DFT results

Calculations on Au on Si's site next to interstitial vanadium (V, which isn't a vacancy) in diamond cubic Si [Fd-3m] (net spin 1 μB at charge +1 and 2 μB at charge 0) with hybrid DFT (HSE06) (remark: may be a broken-symmetry spin state; such values missed their lab check) yield a photoluminescence linewidth at 0 K for recombination of a conduction-band electron with the defect in charge state +1 of 0.05 eV and a 0 K emission peak width (FWHM) for capture of a VBM hole by the 0 charge state of 0.09 eV.
With hybrid DFT (HSE06), we obtain for Zr on Al's site next to a vacancy of N in wurtzite AlN [P63mc] (charge +1, spin 1/2, about Cs symmetry, nucleus: Al with 3 N at 1.86 to 1.90 Å, 2.91 Å from the atom with the most spin) (remark: the isotropic part lacks core polarization) an isotropic ²⁷Al HFCC of 107 MHz and a b(²⁷Al) = (A∥ − A_iso)/2 of 14.2 MHz.
Calculations on aqueous [Ru(C3H4N2)2(OH)(H2O)3]²⁺ (octahedral, doublet, ligand bound by 2 ring N, protonated at ring N ×2; ligand, in any protonation state: imidazole) with B3LYP-D4/C-PCM with no outer waters yield a shortest bond length from Ru to the ligand's ring N of 2.025 Å, a longest bond length from Ru to the ligand's ring N of 2.035 Å, a r(Ru-OH) of 1.924 Å, a shortest Ru–O(water) distance of 2.131 Å and a length of the longest ruthenium–water bond of 2.158 Å.
Calculations on the reaction SiH3CH3* → CH3* + SiH3* on Si-terminated IrSi(011) (axes b < a < c) precovered with 8.9 CH3 per nm² (1.57 nm² cell) with harmonic transition-state theory on optB88-vdW//rev-vdW-DF2 (remark: the same calculation in rev-vdW-DF2 missed its lab check on clean surfaces' barriers; the layer rearranges into a lower form than its reference; the layer has a lower arrangement that the search missed; the barrier may be too high, as the path starts above the reactants' lowest state; counts from the reactant's rearranged layer; the top may be too high, as its layer is in a higher form than the reactant's; the barrier may be too low, as DFT didn't follow the whole path) yield a log10(kf/s⁻¹) at 200 °C of -18.9, a log10(kf/s⁻¹) at 300 °C of -13.4 and a log10(kf/s⁻¹) at 400 °C of -9.5.
Calculations on a H dopant on an O site (H_O) in α-Al₂O₃ (charge state -2, 1 unpaired electron, off-center H, resembling a vacancy-interstitial pair) with DFT (r2SCAN) yield a H–Al distance (4th nearest Al among the neighbors of H and of its original site) of 2.96 Å and a stretching constant k(H–Al) for the 4th nearest Al among atoms neighboring H or its starting site of 0.3 eV/Å².
With hybrid DFT (HSE06), we obtain for La on Hf's site next to N on O's site in HfZrO4 [Pc] (polar orthorhombic phase, Hf and Zr in alternate (001) planes, charge +1, spin 1/2, on the O site with 2 Hf and 2 Zr at a mean 2.19 Å, about C1 symmetry, nucleus: Zr with 7 O at 2.00 to 2.38 Å and 1 N at 2.15 Å, 2.15 Å from the atom with the most spin) (remark: this charge is never the stable one; the isotropic part is numerically unsure by about 3 MHz; the isotropic part lacks core polarization) an A(⁹¹Zr) principal value (smallest in magnitude) of 8.77 MHz, a ⁹¹Zr principal hyperfine coupling constant of intermediate magnitude of 9.84 MHz and a largest-magnitude principal value of the ⁹¹Zr hyperfine tensor of 10.6 MHz.
With r2SCAN+rVV10, we obtain for one H2 molecule in HfAl₂O₅ glass (remark: not checked against measurements; a learned potential made the glass; for the intact gas, which may also react with the glass; may be too low, as a cell with no path isn't counted; in some cells one of the path's saddles is unconfirmed, so the barrier may be too low) a median of ETS − E_gas for permeation over 4 cells (TS: highest point of the easiest path through the glass, gas: free-gas reference state) of 1.65 eV, a permeation barrier height ΔE‡ + ΔZPE (highest point of the easiest path through the glass minus the free gas, median of 4 cells) of 1.83 eV, a median migration energy Em of 4 model cells (deepest site to the peak of the lowest-barrier path across the glass) of 1.41 eV and a ZPE-corrected diffusion barrier (highest point on the lowest-barrier path through the glass, relative to the most stable site, median of 4 cells) of 1.45 eV.
Calculations on a Bi dopant on a Ti site (Bi_Ti) in rhombohedral BaTiO₃ with r2SCAN with HSE06 band edges (remark: such peaks were too low in GaN; this method missed its lab check on levels) yield an emission peak energy for radiative electron capture in charge state 0 of 1.16 eV.